Sb(0001)/YF3(001) (β-YF3 structure) by r2SCAN+rVV10 (remark: this method failed a lab check: a work of adhesion's change between two substrates) → W_sep 0.32 J/m², work of adhesion (limited to the metal's work of cohesion) 0.32 J/m²